DFT results

According to DFT (LDA), a neutral Si vacancy (next to 1 Si and 3 Sn) in Si4Ge3Sn in P3m1 (32-atom cell, from the pure elements) (remark: doubtful: it includes the strain energy of another functional's geometry) has a ΔEf of 1.69 eV.
According to revPBE+D3(BJ), fcc cadmium (remark: doubtful) has a mean Fermi speed of 13.66 10⁵ m/s.
At the DFT-PBEsol level, a (111)-cut slab of Gd-Pt compound GdPt3 (~9 Å thick, outermost Gd replaced by Zr) shows a mean nearest-neighbour (NN) spacing of 2.776 Å, a vertical height h between the lowest and highest atoms of 6.965 Å and a nearest-neighbour separation between a substitutional atom and the host film of 2.739 Å.
According to DFT-r2SCAN, a (100)-cut slab of Ag-Cu-In compound AgCuIn4 (~10 Å thick, outermost In replaced by Pd) has a WF of 4.40 eV.
In experiments on GaSe (phase not stated), the electron affinity is 3.35 eV. According to HSE06@PBE, a sheet of beta-GaSe in P63/mmc (3 layers) has an EA of 3.68 eV.
According to DFT-r2SCAN, the cobalt nickel silicide CoNi2Si6 in P-3m1 has a density of states within about 0.4 eV of the Fermi energy of 0.170 states/eV per atom.
At the DFT-PBEsol level, Si6GeC5 in C2 shows an average distance d_avg from Ge to the 4 nearest atoms of 2.172 Å and an average distance d_avg from C to the 4 nearest atoms of 1.870 Å.
According to DFT-r2SCAN, a (100)-oriented surface of dinickel boride in I4/mcm (9.8 Å thick) has a WF of 4.39 eV.
Experimentally, bulk CdTe (F-43m) has a band gap of 1.49 eV (300 K). At the PBEsol+D3(BJ) level, the (110) surface of zinc-blende CdTe in F-43m (11.7 Å film) shows a computed minimum direct energy gap of 1.342 eV.
At the DFT (LDA) level, a (111)-oriented surface of cubic barium chloride in Fm-3m (8.4 Å thick) shows an ionization potential of 7.27 eV.
At the DFT-PBEsol level, HfWCN in P3m1 shows a density of states within about 0.4 eV of the Fermi energy of 0.367 states/eV per atom.
At the DFT-PBEsol level, a (110)-oriented surface of Co-Fe-Al compound Co2FeAl in Fm-3m (4.0 Å thick) shows a density of states within about 0.2 eV of the Fermi energy of 1.065 states/eV per atom, a spin polarization near the Fermi level of -45.60 % and a maximum local spin moment of 2.625 μB.